At the transition-state theory on optB88-vdW//r2SCAN+rVV10 (no better than guessing on published processes) level, the initial uptake of MoCl5 after the inhibitor aniline (100 Pa; a layer with a one-molecule gap in each cell wherever it stays) on bare Mo(110) versus amorphous SiO2 with 4.1 F per nm² (partial pressure of the precursor: 10 Pa) (remark: r2SCAN+rVV10 missed its lab check on sticking probabilities; first steps on ideal surfaces, not a film's selectivity; one patch of a glass that a learned potential made; the limits are for a further step that takes 1 s or no time; the slab has a lower form; this approach missed its lab check on selectivity; uptake on Mo(110) may be too high) shows a lower limit of log10 of the uptake rate on Mo(110) over that on fluorinated SiO2 (250 °C) of 9.8, a lower limit of log10 of the uptake rate on Mo(110) over that on fluorinated SiO2 (400 °C) of 8.8, a lower limit of log10 of the uptake rate on Mo(110) over that on fluorinated SiO2 (550 °C) of 8.0, a upper limit of log10 of the uptake rate on Mo(110) over that on fluorinated SiO2 (250 °C) of 13.0, a upper limit of log10 of the uptake rate on Mo(110) over that on fluorinated SiO2 (400 °C) of 14.1 and a upper limit of log10 of the uptake rate on Mo(110) over that on fluorinated SiO2 (550 °C) of 14.9.
At the a mean-field microkinetic model on r2SCAN+rVV10//rev-vdW-DF2 (worse than guessing on published processes) level, thermal ALD of TiSi2 on Si-terminated C54-TiSi2(111) from Ti(C6H6)2, then SiH2Cl2 (doses: 10 Pa for 2 s then 100 Pa for 10 s, with 5 s purges) (remark: this model missed its lab check; the model has no sink for the precursor's carbon, so any that stays limits growth; saturation is unsure, as dense layers rebuild the surface; no growth of TiSi2, with solid SiC favoured; that may be false, as this functional puts deposition too far uphill; the lack of growth may be false, as a ligand can't leave in the model) shows a net Si growth per cycle (100 °C) of 0.00 atoms/nm² and a net Ti growth per cycle (100 °C) of 0.00 atoms/nm².
At the ωB97M-V/SMD//B3LYP-D4 level, aqueous-phase scission of the scandium–oxygen bond in Sc(OH)$_2$(H$_2$O)-OSc(OH)$_2$(H$_2$O) (a molecular model for Sc$_2$O$_3$) by H$_3$PO$_4$ (3 additional explicit H₂O, etchant at 1 mol L⁻¹, path starting with binding of the new group at the metal center) (remark: this method missed its lab check; the metal has fewer neighbors than in many solids, so may react far more easily than its film; the metal may hold too few waters; ωB97M-V's barriers on metals are below measured ones; forms with a further bridge, which can be much lower, were left out) shows a gas-phase electronic part of the Gibbs energy barrier at 25 °C of 25.3 kJ/mol, a continuum solvation part of the Gibbs energy barrier at 25 °C of 25.5 kJ/mol, a zero-point part of the Gibbs energy barrier at 25 °C of 2.8 kJ/mol, a thermal enthalpy part of the Gibbs energy barrier at 25 °C of -3.8 kJ/mol and an entropic (-TΔS) part of the Gibbs energy barrier at 25 °C of 7.5 kJ/mol.
At the GGA-PBEsol level, orthorhombic AuNaSn (#62) (relaxed using the r2SCAN functional, b the shortest axis and c the longest) shows a mean Fermi velocity of 7.88 ×10⁵ m/s.
According to CCSD(T)//PBE0-D3(BJ), the gas-phase reaction Hf(OMe)3(SMe) → Hf(OMe)3 + SMe (remark: not checked against measurements) has a bond dissociation enthalpy at 298 K of 368.5 kJ/mol.
At the TASK on r2SCAN geometries level, C2/m β-Ga$_2$O$_3$ with 1.11% H substitution on the O sublattice (6.3×10²⁰ dopants/cm³) (periodically repeated neutral dopants, site with 3 Ga neighbors (1 tetrahedrally coordinated), r2SCAN lattice constants of the pristine host, site symmetry m, no SOC) (remark: the same calculation in HSE06 missed its lab check; another form is close in energy, and other methods may prefer it) shows a calculated change in the band gap (undoped host with as many electrons in jellium) of -0.024 eV, a rise of the absorption edge (undoped host with as many electrons in jellium) of 0.761 eV, an optical effective mass (undoped host with as many electrons in jellium) of 0.405 m_e and a unscreened plasma energy (undoped host with as many electrons in jellium) of 1.47 eV.
At the r2SCAN+rVV10 level, the band of the bend of OH bonded to three Y (the higher in wavenumber of 2 such; 6 modes per cell) on (111)-oriented bixbyite Y$_2$O$_3$ with a hydroxylated surface (bridging OH: 3.1 nm⁻²) (lateral cell size 1.9 nm²) (remark: such values missed their lab check in r2SCAN+rVV10) shows a harmonic wavenumber (intensity-weighted mean) of 567 cm-1 and a harmonic wavenumber with D in place of H of 422 cm-1.
According to HSE06 on r2SCAN+rVV10 geometries, tetragonal (P42/nmc) HfO2 with Ni on 9.38% of the cation sites and compensating vacancies on 4.69% of the O sites (stress-free, one quasi-random Hf29Ni3O61 cell) (remark: not checked against measurements; the tetragonal cell is distorted, and is tetragonal only on average) has a highest filled level relative to the polar Pca21 phase's (aligned at the anions) of 0.05 eV and a lowest empty level relative to the polar Pca21 phase's (aligned at the anions) of 0.68 eV.
According to transition-state theory on HSE06-D3(BJ)//r2SCAN+rVV10, the etch step (*O)2SiF(OH) + HF(g) + HF(g) → (*O)SiF2(OH) + *OH + HF(g) (HF breaking the Si-O back bond, with a second HF as the proton's relay) on OH-covered SiO$_2$ (0001) surface (α-quartz model) with 9.7 silanediol-type hydroxyls per nm², counted as OH (lateral cell area of 1.44 nm²) (remark: r2SCAN+rVV10 missed its lab check on barriers; a higher saddle may lie on the way; the saddle may be that of another motion) has a log10 of the rate constant of crossing the barrier in s⁻¹ (from the adsorbed state, 25 °C) of -17.7, a log10 of the rate constant of crossing the barrier in s⁻¹ (from the adsorbed state, 250 °C) of -5.0 and a log10 of the rate constant of crossing the barrier in s⁻¹ (from the adsorbed state, 600 °C) of 1.8.
At the a mean-field microkinetic model on rev-vdW-DF2 (worse than guessing on published processes) level, thermal ALD of NiSi on Ni/Si-terminated NiSi(111) from Ni(CH2CHCH2)Cp, then Si2Cl6, then H2 (doses: 10 Pa for 2 s then 100 Pa for 10 s then 100 Pa for 10 s, with 5 s purges) (remark: this model missed its lab check; the model has no sink for the precursor's carbon, so any that stays limits growth; no growth of NiSi, with solid C favoured; that may be false, as this functional puts deposition too far uphill; not yet steady) shows a net Ni growth per cycle (100 °C) of 0.00 atoms/nm², a net Si growth per cycle (100 °C) of 0.00 atoms/nm², a net Ni growth per cycle (200 °C) of 0.052 atoms/nm², a net Si growth per cycle (200 °C) of 0.026 atoms/nm², a net Ni growth per cycle (300 °C) of 0.037 atoms/nm² and a net Si growth per cycle (300 °C) of 0.018 atoms/nm².
At the r2SCAN+rVV10 level, a β-Ga$_2$O$_3$($\bar{2}$01) slab in vacuum (6 cation layers, bulk space group C2/m) (Miller indices referred to a 12.2 × 3.0 × 5.8 Å cell, clean surface) (remark: not checked against measurements) shows a mean bond length in cation layer 1 (counted from the surface, mean of both faces) of 1.915 Å, a mean bond length in cation layer 2 (counted from the surface, mean of both faces) of 1.927 Å and a mean bond length in cation layer 3 (counted from the surface, mean of both faces) of 1.930 Å.
According to harmonic transition-state theory on r2SCAN+rVV10//rev-vdW-DF2, the reaction CH3CH2C(O)CHCHCHCH* → CH3CHC(O)CHCHCHCH* + H* on Ni(111) (remark: the same calculation in rev-vdW-DF2 missed its lab check on barriers; close to its periodic image, so may depend on the cell's size) has a log10 of the backward rate constant in s⁻¹ (300 °C, per site at unit coverages) of 7.6.
At the r2SCAN on HSE06 geometries level, N on C's site next to a vacancy of Si in 4H-SiC (P63mc) (4H polytype, charge -1, spin 1, on the hexagonal site of C and the quasi-cubic site of Si, about Cs symmetry, nucleus: C with 3 Si at 1.82 to 1.83 Å, 3.31 Å from the atom with the most spin) shows a net spin on the atom (in its Voronoi cell) of 0.475 electrons.
According to B3LYP-D4/C-PCM, the first intermediate in the aqueous cleavage of the Si-O bond of Si(OH)-O at a corner of the prism Si6O9, on the edge between its two triangles, whose other corners bear H (a cluster model of SiO2) by HF (3 further explicit waters, etchant at 1 mol/L, associative path; at this point: adduct) has a Si-O distance (bond to the leaving group) of 1.674 Å, a Si-F distance (new bond) of 1.714 Å and an angle between the new bond and the bond to the leaving group of 91 degrees.
At the HSE06 level, hexagonal GeNi$_2$Sr (#194) (remark: not checked against measurements) shows a Fermi surface area summed over both spins of 28.5 Å⁻², a mean Fermi velocity of 8.04 ×10⁵ m/s and a density of states at the Fermi level of 0.430 states/(eV atom).
At the HSE06 level, Ag on Si's site in beta-Si3N4 (P63/m) (in its lowest form at each charge) (remark: the supercell may bias an open shell's anisotropy; not checked against measurements) shows a change in formation energy at a hydrostatic volume change of -1.5% (charge -2, Fermi level at the valence band top) of 347 meV, a change in formation energy at a hydrostatic volume change of +1.5% (charge -2, Fermi level at the valence band top) of -349 meV, a change in formation energy at -2% biaxial strain in the (001) plane (charge -2, Fermi level at the valence band top) of 574 meV, a change in formation energy at +2% biaxial strain in the (001) plane (charge -2, Fermi level at the valence band top) of -681 meV, a change in formation energy at -1% strain under uniaxial stress along [100] in the most favourable orientation (charge -2, Fermi level at the valence band top) of -7 meV and a change in formation energy at +1% strain under uniaxial stress along [100] in the most favourable orientation (charge -2, Fermi level at the valence band top) of -163 meV.